{"formula": "polar o-Hf0.5Zr0.5O2 with 6.25% of the cations replaced by Ca and 3.12% of the O sites left vacant as compensation", "case": "(111) layer, -2% biaxial strain, one quasi-random Hf15Zr15Ca2O62 structure, lowest polarization-inversion path found with no constraint on the path, 32 formula units", "xc": "DFT-r2SCAN", "remark": "not checked against measurements", "energy barrier for polarization reversal [meV per formula unit]": 21.5}
{"formula": "aluminum nitride", "case": "N_{i}–Ge_{Al} pair, charge 0, Cs symmetry, local vibrational mode: the only one, an asymmetric N-N-Ge stretch", "xc": "DFT-r2SCAN", "harmonic ¹⁴N → ¹⁵N isotope shift for the defect N atom [cm^-1]": -22.7, "harmonic isotopic shift on substituting ¹⁵N for ¹⁴N at a site 1.48 Å from the defect's N [cm^-1]": -13.2}
{"formula": "reaction Si2H6* → 2 SiH3* on Si-terminated tetragonal MoSi2(112) precovered with 6.5 Br per nm²", "case": "A = 1.24 nm²", "xc": "harmonic transition-state theory on rev-vdW-DF2", "remark": "this method missed its lab check on clean surfaces' barriers; the layer has a lower arrangement that the search missed; the surface itself rearranges; DFT didn't follow the whole path", "base-10 logarithm of the reaction probability per incident gas molecule at 300 °C, if not blocked by the layer": -17.2}
{"formula": "O interstitial in amorphous In-Zn-O (In:Zn = 2:1)", "case": "site where it relaxes to a peroxide ion in the 0 charge state, with one O coordinated to In at 2.11 and 2.23 Å and the other to Zn at 1.97 Å and In at 2.20 Å", "xc": "DFT-HSE06", "remark": "a learned potential made the glass; not checked against measurements, and a related check on crystals missed; a single hole may be bound too weakly; one site in one model; includes a lasting rearrangement of the glass", "effective correlation energy U [eV]": -0.55}
{"formula": "Al substituting for Si at the coincidence interface of Si-terminated CoSi2(111) with N-terminated wurtzite AlN(000-1)", "case": "substituting on the most compressed Si site, one solute atom per 1.10 nm², matched at 9:13 surface cells, rotated by 13.9°, AlN strained by 0.7% and 0.7%", "xc": "DFT-r2SCAN", "remark": "not checked against measurements; an idealized interface, with no sites tried inside the AlN", "impurity segregation energy with respect to a substitutional lattice site in bulk CoSi2 (negative if bound) [eV]": 0.02}
{"formula": "amorphous oxide of In and Ga in the atomic ratio 1:2", "case": "In atom (bonded to 6 O; 3.62 Å from the defect) at an O vacancy with one H 2.7 Å away (charge -1; as H on metal; the missing O was bonded to 1 In and 2 Ga; the metals nearest to the vacant site are Ga at 0.8 Å, In at 2.3 Å, Ga at 2.8 Å, Ga at 3.2 Å and Ga at 3.5 Å)", "xc": "DFT-r2SCAN", "remark": "not checked against measurements; a learned potential made the glass; metals trap two of the electrons, and in HSE06 such forms are almost never as stable as charge +1; without the cell's charged background, about 0.2 eV higher per unit of positive charge; with the core hole its sign may differ", "ΔEB(In 1s, initial state) with respect to the pristine-film In average [eV]": -0.33, "In 1s binding energy shift without final-state effects, relative to the same atom in the absence of the defect [eV]": -0.30}
{"formula": "uncovered (0001) face of ruthenium", "case": "band of the bend of CH bonded to two C and Ru (mixed with the C-C stretch of CH bonded to two C and Ru; the 3rd highest in wavenumber of 6 such; 3 modes per cell) at the reacting site after the step RuCp2 → C10H9Ru* + H* (RuCp2 dissociates at a C-H bond of a ring), simulation cell of 1.0 nm²", "xc": "r2SCAN+rVV10", "remark": "such values missed their lab check in r2SCAN+rVV10; the product may have lower forms", "intensity-weighted centroid of the harmonic frequencies [cm^-1]": 1064}
{"formula": "initially bare monoclinic HfO2(-111), then modified (O replaced by 2 Cl: 3.1 per nm²)", "case": "recoil ejection of Hf from the surface, kick along the outward normal to the Hf atom, which has 4 Hf-O and 2 Hf-Cl bonds to the surface and lies 2.33 Å below the highest atom, 1.31 nm² cell at 0 K, one trajectory after a recoil of 21.91 eV, the departing fragment being the kicked atoms with any ligands that hung on them, less any that have broken away", "xc": "r2SCAN molecular dynamics", "remark": "may be off, as the trajectory didn't conserve energy well", "force opposing the fragment's departure at 123.71 fs [eV/Å]": 4.74, "force opposing the fragment's departure at 193.58 fs [eV/Å]": -3.04, "force opposing the fragment's departure at 243.68 fs [eV/Å]": -1.41, "force opposing the fragment's departure at 284.27 fs [eV/Å]": 3.89, "force opposing the fragment's departure at 380.06 fs [eV/Å]": 2.86}
{"formula": "Ga_As near the Al2O3/cation-terminated In0.5Ga0.5As(001) interface", "case": "5.0 Å into the In0.5Ga0.5As from interface 1, the upper cation-terminated (001) face of In0.5Ga0.5As against Al2O3, at a site bonded to 2 Ga + 2 In, Fermi level at the VBM of In0.5Ga0.5As, against α-Ga and grey As", "xc": "DFT-HSE06", "remark": "one site in one model; a hybrid's energy for a metal is a doubtful reference; not checked against measurements", "defect formation energy in charge state 0 [eV]": 2.20, "defect formation energy in charge state -1 [eV]": 2.63, "defect formation energy in charge state -2 [eV]": 3.39}
{"formula": "germanium", "sg": "Fd-3m", "case": "N interstitial at the 90° Shockley partial dislocation, Burgers vector 1/6⟨112⟩, line along ⟨110⟩, glide plane (111), core structure: glide set, with the double-period reconstruction, one defect per 16.1 Å of line", "xc": "DFT-r2SCAN", "remark": "this method missed its lab check in Si; the core shifts or is rebuilt, so it depends on the defects' spacing", "defect–dislocation binding energy at EF = EV + 0.02 eV, positive for attraction [eV]": 1.73, "defect–dislocation binding energy at EF = EV + 0.24 eV, positive for attraction [eV]": 1.90}
{"formula": "Ni(dmap)2 adsorbed on Al/Ni-terminated NiAl(110) precovered with 1.8 CH3CH(CH2)CH3 per nm²", "case": "1.64 nm² cell, dmap: 1-dimethylamino-2-propoxide", "xc": "RPBE//rev-vdW-DF2", "remark": "the same calculation in rev-vdW-DF2 missed its lab check on clean surfaces", "adsorbate binding energy (negative = attractive) [eV]": -0.04, "shift in adsorption energy vs. the clean surface (positive if weaker) [eV]": 0.25}
{"formula": "In-Ga-Zn oxide (amorphous, 1:3:6 metal atomic ratio)", "case": "O atom (bonded to 2 Ga and 1 Zn; 2.91 Å from the defect) at an O vacancy holding one H (charge -1; as H on metal; the missing O was bonded to 1 Ga and 3 Zn; nearest metals Zn at 1.5 Å, Ga at 1.7 Å, Zn at 2.0 Å, Zn at 2.3 Å and Ga at 3.5 Å)", "xc": "HSE06 on r2SCAN geometries", "remark": "such values missed their lab check; a learned potential made the glass; metals trap two of the electrons, and in HSE06 such forms are almost never as stable as charge +1", "¹⁷O quadrupole coupling C_Q (eQV_zz/h) [MHz]": 6.19}
{"formula": "MgAl2O4 spinel", "sg": "Fd-3m", "case": "Gd on Mg's site", "xc": "DFT-HSE06", "remark": "a lower state may be missing; a further charge may be stable; this method missed its lab check", "highest thermodynamically stable charge state [e]": 1, "minimum stable charge state [e]": 0.00}
{"formula": "thermal ALD of Mo on Mo(110) from MoH2Cp2, then O2, then CH3OH", "case": "doses: 10 Pa for 2 s then 100 Pa for 10 s then 100 Pa for 10 s, with 5 s purges", "xc": "a mean-field microkinetic model on rev-vdW-DF2 (worse than guessing on published processes)", "remark": "this model missed its lab check; the precursor already loosens a ligand as it lands; the model has no sink for the precursor's carbon, so any that stays limits growth; saturation is unsure, as dense layers rebuild the surface; rests on which adsorbates are assumed to crowd each other; the precursor may go on decomposing, so the real window may end far lower; the film may be impure; near this end, the cycles swing, perhaps falsely, and their mean is taken", "low-temperature edge of the ALD window for temperatures scanned from 50 to 400 °C [°C]": 125}
{"formula": "silicon", "case": "Te_{Si}–Sn_{Si} pair, charge state 0", "xc": "DFT-r2SCAN", "remark": "such values missed their lab check; one k-point can split like atoms by about 0.3 eV; the frozen core may make Si's shifts 10 to 20% too large", "mean initial-state Si 2p binding energy shift of 3 atoms at 3.1 Å from the defect centre, relative to the pristine crystal [eV]": 0.11, "initial-state Si 2p core-level binding energy shift relative to the pristine crystal for an atom 3.3 Å from the defect center [eV]": 0.62, "mean initial-state Si 2p binding energy shift of 2 atoms at 3.4 Å from the defect centre, relative to the pristine crystal [eV]": 0.48, "mean initial-state Si 2p binding energy shift of 4 atoms at 4.1 Å from the defect centre, relative to the pristine crystal [eV]": 0.17, "mean initial-state Si 2p binding energy shift of 3 atoms at 4.8 Å from the defect centre, relative to the pristine crystal [eV]": 0.08, "mean initial-state Si 2p binding energy shift of 3 atoms at 5.0 Å from the defect centre, relative to the pristine crystal [eV]": 0.11}
{"formula": "In-Ga-Zn oxide (amorphous, 1:2:1 metal atomic ratio)", "case": "O atom (bonded to 2 In and 1 Ga; 3.56 Å from the defect) at interstitial H (charge +1; as a hydroxyl; nearest metals Ga at 2.4 Å, Ga at 2.4 Å, Zn at 2.6 Å, Zn at 2.7 Å and In at 2.8 Å)", "xc": "DFT-r2SCAN", "remark": "such values missed their lab check; a learned potential made the glass", "¹⁷O quadrupole coupling C_Q (eQV_zz/h) [MHz]": 5.04, "EFG asymmetry parameter η": 0.44}
{"formula": "a Si dangling bond (backed by three O) with added S near the interface of SiO2 on Si0.75Ge0.25(110) strained to Si", "case": "4.3 Å into the amorphous SiO2 from interface 2", "xc": "DFT-HSE06", "remark": "one site in one model; a lower structure may be missing; this method missed its lab check", "energy of the 0/-1 transition level relative to the valence-band edge of Si0.75Ge0.25 [eV]": 0.38}
{"formula": "galena (PbS)", "sg": "Fm-3m", "case": "interstitial Mo", "xc": "DD-RSH-CAM", "remark": "a lower state may be missing; spin-orbit coupling matters here, and is left out; less sure for a partly filled d or f shell; a charge may not be stable; this method missed its lab check", "ε(4+/3+) − Ev [eV]": 0.22, "Ec − ε(4+/3+) [eV]": 0.36, "ε(3+/2+) − Ev [eV]": 0.49, "Ec − ε(3+/2+) [eV]": 0.09, "ε(2+/1+) − Ev [eV]": 0.58, "Ec − ε(2+/1+) [eV]": 0.01}
{"formula": "diffusion of N along the fcc Cu Σ5 (310)[001] symmetric tilt GB", "xc": "DFT-PBEsol", "remark": "the same calculation in r2SCAN missed its lab check", "segregation energy, E_seg, with respect to the most stable bulk site in Cu (negative for attraction) [eV]": -0.88}
{"formula": "TaN", "sg": "P-6m2", "case": "free-standing 1.34 nm diameter [0001] nanowire, 38 atoms per repeat, as Ta19N19, 300 K, current along the wire", "xc": "PBEsol on rescaled r2SCAN geometries", "remark": "not checked against measurements; a lower magnetic state may have been missed", "ballistic conductance Gb with EF shifted by -0.2 eV [G₀]": 9.40, "ballistic conductance Gb with EF shifted by -0.1 eV [G₀]": 9.27, "ballistic conductance Gb with EF shifted by +0.1 eV [G₀]": 10.8, "ballistic conductance Gb with EF shifted by +0.2 eV [G₀]": 12.1}
{"formula": "GaN(10-10) with one NH2 adsorbed at each top-layer Ga site and one H at each top-layer N site", "case": "C atom (in C2H6Ga; bonded to 3 H and Ga; one of 2 alike) of the adsorbed product of the step N-H* + GaMe3 → N-GaMe2* + CH4, θ = 1.01 nm⁻²", "xc": "PBEsol ΔSCF on r2SCAN+rVV10 geometries", "remark": "its lab check passed, but had no case like this; the product may have lower forms", "C 1s core ionization energy (relative to the vacuum level of the surface with no adsorbate, calibrated using one experimental peak) [eV]": 288.00}
{"formula": "TiSi2", "sg": "Cmcm", "case": "C49 structure, axes a < c < b, in tension along [100], other stresses relaxed", "xc": "DFT-r2SCAN", "elastic modulus E in the small-strain limit [GPa]": 248}
{"formula": "breakdown of Ti(CH3)Cl2 already adsorbed on N/Ti-terminated TiN(100) into TiCl2* and CH3*", "xc": "r2SCAN+rVV10//rev-vdW-DF2", "remark": "the same calculation in rev-vdW-DF2 missed its lab check", "intrinsic activation energy of the surface step, from the adsorbed reactant [eV]": 1.20}
{"formula": "interstitial N at the coincidence interface of Si-terminated CoSi2(111) with bcc Ta(110)", "case": "one solute atom per 1.22 nm², matched at 5:8 surface cells, rotated by 24.7°, Ta strained by 0.5% and -1.5%", "xc": "DFT-PBEsol", "remark": "not checked against measurements; an idealized interface, with no sites tried inside the Ta", "segregation energy from its most stable form, which pushes one Co off its site into an interstice, in bulk CoSi2 (negative if bound) (most stable site) [eV]": -3.42}
{"formula": "titanium dioxide", "sg": "P42/mnm", "case": "rutile-type structure, shear on (001) along [010], other stresses relaxed", "xc": "DFT-r2SCAN", "remark": "past the first instability in r2SCAN", "Cauchy shear stress at 24.5% shear strain [GPa]": 29.3, "Cauchy shear stress at 28% shear strain [GPa]": 32.7, "Cauchy shear stress at 31.5% shear strain [GPa]": 34.9, "Cauchy shear stress at 33.2% shear strain [GPa]": 34.4}
{"formula": "otherwise clean InP(110) surface", "case": "reaction AsH3(g) + CH3* → AsH2* + CH4(g) (exchange with a surface group; the molecule's H atom bonds to the surface group's C atom, and the rest of the molecule stays on the surface) at a surface In atom, H adsorbed on a neighbouring P atom, 1.47 nm² slab cell", "xc": "HSE06-D3(BJ)//r2SCAN+rVV10", "remark": "not checked against measurements", "reactant adsorption energy (negative if bound) [eV]": -0.87, "energy of the separated products relative to the separated reactants [eV]": -1.23, "energy of reaction from isolated reactants to adsorbed products, before any product desorbs [eV]": -1.52, "E_des of the gaseous product [eV]": 0.29}
{"formula": "H3PO4-aided breaking of the Si-Si bond by H2O under aqueous conditions in silicon modeled as the cluster SiH2(OH)-SiH3", "case": "microsolvated by 3 additional H2O, c(etchant) = 1 mol/L, direct path without an adduct", "xc": "B3LYP-D4/C-PCM", "remark": "this method missed its lab check", "Gibbs free energy increase at 25 °C between the two points that define the ωB97M-V barrier [kJ/mol]": 120.8}
{"formula": "hafnon (hafnium silicate)", "case": "F_{O}–B_{Si} pair, charge +1, spin 1/2, about Cs symmetry, nucleus: Hf with 8 O at 2.10 to 2.31 Å, 4.01 Å from the atom with the most spin", "xc": "DFT-HSE06", "remark": "the isotropic part lacks core polarization", "smallest-magnitude principal value of the ¹⁷⁷Hf hyperfine tensor [MHz]": -6.09, "principal component of A(¹⁷⁷Hf) with the second-largest magnitude [MHz]": -8.19, "largest-magnitude principal value of the ¹⁷⁷Hf hyperfine tensor [MHz]": -8.64}
{"formula": "gallium arsenide", "sg": "F-43m", "case": "ordered alloy formed by replacing 1 out of every 8 Ga atoms with Mn, charge-neutral Ga7MnAs8 cell with F-43m symmetry, sheared on the (111) plane in the [11-2] direction, remaining stresses relaxed to zero", "xc": "RPBE", "Cauchy shear stress at 1.4% shear strain [GPa]": 0.34, "Cauchy shear stress at 3.5% shear strain [GPa]": 0.82, "Cauchy shear stress at 7% shear strain [GPa]": 1.56, "Cauchy shear stress at 10.5% shear strain [GPa]": 2.24, "Cauchy shear stress at 14% shear strain [GPa]": 2.85, "Cauchy shear stress at 17.5% shear strain [GPa]": 3.38}
{"formula": "Al0.75Sc0.25N:Si,C (rock salt, Si cation fraction 4.17%, C anion fraction 4.17%)", "case": "stress-free, Al34Sc12Si2C2N46 SQS supercell, one configuration", "xc": "HSE06 on r2SCAN+rVV10 geometries", "remark": "not checked against measurements", "VBM position with the wurtzite VBM as zero, anion-aligned [eV]": 0.87, "E_CBM − E_CBM(wurtzite), aligned at the anions [eV]": -0.61}
{"formula": "HZO", "sg": "Pc", "case": "Ta_{Hf}–Ga_{Hf} pair, polar orthorhombic phase, Hf and Zr in alternate (001) planes, charge +1, spin 1/2, about C1 symmetry, nucleus: Hf with 7 O at 2.03 to 2.37 Å, 2.37 Å from the atom with the most spin", "xc": "DFT-HSE06", "remark": "a lower, rearranged state exists; the isotropic part lacks core polarization", "isotropic hyperfine coupling constant of ¹⁷⁷Hf [MHz]": -11.9, "axial part (A∥ − A_iso)/2 of the ¹⁷⁷Hf hyperfine tensor [MHz]": 0.36}
{"formula": "As substituting for Si at the (114)[1-10] symmetric tilt grain boundary in C11b WSi2", "case": "substituting for Si 0.2 Å from the boundary plane, one solute atom per 0.82 nm²", "xc": "DFT-r2SCAN", "remark": "not checked against measurements", "impurity segregation energy with respect to a substitutional lattice site in bulk WSi2 (negative if bound) [eV]": -0.24}